DFT results

the Mn-Pt-Cu compound MnPt2Cu (space group I4/mmm) was studied in r²SCAN, where its mean Bader charge (Mn) equals 1.05 e, its mean Bader charge (Pt) equals -0.67 e and its mean Bader charge (Cu) equals 0.29 e.
Within r²SCAN, the Rh-Ir-Pt compound Rh3Ir2Pt (space group P4/mmm) is found to have a mean Bader charge (Rh) of 0.13 e, a mean Bader charge (Ir) of -0.08 e and a mean Bader charge (Pt) of -0.24 e.
Within r²SCAN, the Mg-Ni-Rh compound MgNi4Rh (space group F-43m) is found to have a mean Bader charge (Mg) of 1.63 e, a mean Bader charge (Ni) of -0.27 e and a mean Bader charge (Rh) of -0.56 e.
Ba4AsS2Br (space group P2/m) was studied in r2SCAN+rVV10, where its mean Bader charge (Ba) equals 1.41 e, its mean Bader charge (As) equals -1.86 e, its mean Bader charge (S) equals -1.48 e and its mean Bader charge (Br) equals -0.83 e.
beta-manganese(II) tetraborate was studied in r2SCAN+U, where its mean Bader charge (Mn) equals 1.59 e, its mean Bader charge (B) equals 2.44 e and its mean Bader charge (O) equals -1.62 e.
the Y-Mg-Pd compound Y4Mg3Pd (space group P4/mmm) was studied in r²SCAN, where its mean Bader charge (Y) equals 1.15 e, its mean Bader charge (Mg) equals -0.80 e and its mean Bader charge (Pd) equals -2.20 e.
Gd2CI (space group P6_3/mmc) was studied in r²SCAN, where its mean Bader charge (Gd) equals 1.52 e, its mean Bader charge (C) equals -2.21 e and its mean Bader charge (I) equals -0.83 e.
PuNpO6Br2 (space group C2/m) was studied in r2SCAN+U, where its mean Bader charge (Np) equals 2.88 e, its mean Bader charge (Pu) equals 2.80 e, its mean Bader charge (Br) equals -0.23 e and its mean Bader charge (O) equals -0.87 e.
Within r²SCAN, the Ir-Pt compound IrPt3 (space group P4/nmm) is found to have a mean Bader charge (Ir) of 0.10 e and a mean Bader charge (Pt) of -0.03 e.
Within r²SCAN, Y3Pd2Ga3Ge (space group P-62m) is found to have a mean Bader charge (Y) of 1.68 e, a mean Bader charge (Pd) of -1.50 e, a mean Bader charge (Ga) of -0.35 e and a mean Bader charge (Ge) of -0.98 e.
Within r2SCAN+U, WAmFeNaO6 (space group P2_1) is found to have a mean Bader charge (Na) of 0.89 e, a mean Bader charge (Fe) of 1.52 e, a mean Bader charge (Am) of 2.12 e, a mean Bader charge (W) of 3.14 e and a mean Bader charge (O) of -1.28 e.
Within r2SCAN+rVV10, ordered WTe0.5S1.5 (space group P-6m2) is found to have a mean Bader charge (W) of 1.27 e, a mean Bader charge (Te) of -0.29 e and a mean Bader charge (S) of -0.75 e.
Within r²SCAN, Li3Pu2ZrS6 (space group C2/m) is found to have a mean Bader charge (Li) of 0.91 e, a mean Bader charge (Pu) of 1.71 e, a mean Bader charge (Zr) of 2.08 e and a mean Bader charge (S) of -1.37 e.
La8Al3Ge9 (space group C2/m) was studied in r²SCAN, where its mean Bader charge (La) equals 1.34 e, its mean Bader charge (Al) equals 0.40 e and its mean Bader charge (Ge) equals -1.33 e.
olivine cadmium orthogermanate was studied in r²SCAN, where its mean Bader charge (Cd) equals 1.35 e, its mean Bader charge (Ge) equals 2.39 e and its mean Bader charge (O) equals -1.27 e.
cubic AuCsCl3 was studied in r2SCAN+rVV10, where its mean Bader charge (Cs) equals 0.87 e, its mean Bader charge (Au) equals 0.68 e and its mean Bader charge (Cl) equals -0.52 e.
AgGeTe4 (space group P2_1/m) was studied in r2SCAN+rVV10, where its mean Bader charge (Ag) equals 0.18 e, its mean Bader charge (Ge) equals 0.39 e and its mean Bader charge (Te) equals -0.14 e.
CrGeON (space group P4/nmm) was studied in r2SCAN+rVV10, where its mean Bader charge (Cr) equals 1.41 e, its mean Bader charge (Ge) equals 1.31 e, its mean Bader charge (O) equals -1.29 e and its mean Bader charge (N) equals -1.44 e.
Within r²SCAN, the Mo-Zn-Al compound MoZn2Al (space group P4/mmm) is found to have a mean Bader charge (Mo) of -0.67 e, a mean Bader charge (Zn) of -0.27 e and a mean Bader charge (Al) of 1.22 e.
Within r²SCAN, the indium tantalum fluoride InTaF6 (space group R-3m) is found to have a mean Bader charge (In) of 1.00 e, a mean Bader charge (Ta) of 3.28 e and a mean Bader charge (F) of -0.71 e.
Within r2SCAN+rVV10, C6H2N6O2 (space group P2_1/c) is found to have a mean Bader charge (C) of 0.72 e, a mean Bader charge (H) of 0.54 e, a mean Bader charge (O) of -1.16 e and a mean Bader charge (N) of -0.52 e.
the nickel germanide Ni3Ge (space group Pmmn) was studied in r²SCAN, where its mean Bader charge (Ni) equals -0.06 e and its mean Bader charge (Ge) equals 0.17 e.
the V-W-Mo compound VWMo4 (space group Cmmm) was studied in r²SCAN, where its mean Bader charge (V) equals 0.80 e, its mean Bader charge (W) equals -0.31 e and its mean Bader charge (Mo) equals -0.12 e.
the Co-Pt compound CoPt5 (space group P4/mmm) was studied in r²SCAN, where its mean Bader charge (Co) equals 0.64 e and its mean Bader charge (Pt) equals -0.13 e.
the La-Cu-Al compound LaCuAl (space group Pnma) was studied in r²SCAN, where its mean Bader charge (La) equals 1.18 e, its mean Bader charge (Cu) equals -1.43 e and its mean Bader charge (Al) equals 0.25 e.
Within r2SCAN+rVV10, C16H22Cl6F2N2Sn (space group P-1) is found to have a mean Bader charge (N) of -1.08 e, a mean Bader charge (H) of 0.15 e, a mean Bader charge (Sn) of 2.14 e, a mean Bader charge (C) of 0.11 e, a mean Bader charge (Cl) of -0.63 e and a mean Bader charge (F) of -0.69 e.
Within r²SCAN, the Ba-Pt-Ga compound Ba3Pt2Ga9 (space group Immm) is found to have a mean Bader charge (Ba) of 1.19 e, a mean Bader charge (Pt) of -1.25 e and a mean Bader charge (Ga) of -0.12 e.
the barium vanadium fluoride BaV2F8 (space group C2/m) was studied in r2SCAN+U, where its mean Bader charge (Ba) equals 1.75 e, its mean Bader charge (V) equals 2.13 e and its mean Bader charge (F) equals -0.75 e.
Within r²SCAN, the lutetium ruthenium oxide Lu2Ru2O7 (space group Fd-3m) is found to have a mean Bader charge (Lu) of 2.25 e, a mean Bader charge (Ru) of 1.90 e and a mean Bader charge (O) of -1.19 e.
Ca2MgPuO6 (space group P21/c) was studied in r2SCAN+U, where its mean Bader charge (Ca) equals 1.60 e, its mean Bader charge (Mg) equals 1.76 e, its mean Bader charge (Pu) equals 2.62 e and its mean Bader charge (O) equals -1.26 e.
Within r²SCAN, the Cr-Fe-Co compound CrFe14Co (space group Cmmm) is found to have a mean Bader charge (Cr) of 0.48 e, a mean Bader charge (Fe) of -0.01 e and a mean Bader charge (Co) of -0.29 e.
Within r²SCAN, Na4SiS4 (space group P-421c) is found to have a mean Bader charge (Na) of 0.85 e, a mean Bader charge (Si) of 2.68 e and a mean Bader charge (S) of -1.52 e.